Computed values

At the DFT (r2SCAN) level, W solute at the Σ9(114)[1-10] STGB in bcc Mo (one solute atom per 0.84 nm²) (remark: this method missed its lab check) shows a segregation energy from a substitutional site in bulk Mo (negative if bound) (most stable site) of 0.01 eV. At the DFT (r2SCAN) level, Nb segregant at the O-terminated Mo(110)/SiO₂(0001) coincidence interface (SiO₂ as α-quartz) (one solute atom per 1.19 nm², matched at 17:6 surface cells, rotated by 4.7°, SiO2 strained by -0.9% and -4.3%) (remark: not checked against measurements; an idealized interface, with no sites tried inside the SiO2; the partner has distorted) shows a segregation energy from a substitutional site in bulk Mo (negative if bound) (most stable site) of -0.71 eV. At the DFT (r2SCAN) level, Ru at the coincidence interface of Mo(110) with Ti-terminated TiN(111) (substituting on the most compressed Mo site, one solute atom per 0.98 nm², matched at 14:13 surface cells, rotated by 0.8°, TiN strained by 0.2% and -2.7%) (remark: not checked against measurements; an idealized interface, with no sites tried inside the TiN) shows a segregation energy from a substitutional site in bulk Mo (negative if bound) of -0.09 eV. According to DFT (r2SCAN), solute Nb at the Mo(110)/bcc-Ta(110) CSL heterointerface (substituting on the most open Mo site, one solute atom per 0.63 nm², matched at 9:8 surface cells, rotated by 19.5°, Ta strained by 1.1% and 1.1%) (remark: not checked against measurements; an idealized interface, with no sites tried inside the Ta; an atom of the conductor has entered the other material) has a segregation energy from a substitutional site in bulk Mo (negative if bound) of 0.59 eV. At the DFT (r2SCAN) level, Mg at the coincidence interface of Mo(110) with Al-terminated α-Al2O3(0001) (substituting on the most open Mo site, one solute atom per 0.77 nm², matched at 11:4 surface cells, rotated by 7.1°, Al2O3 strained by 2.4% and -3.9%) (remark: not checked against measurements; an idealized interface, with no sites tried inside the Al2O3; the cell's two interfaces act on each other across the thin layer) shows a segregation energy from a substitutional site in bulk Mo (negative if bound) of -0.20 eV.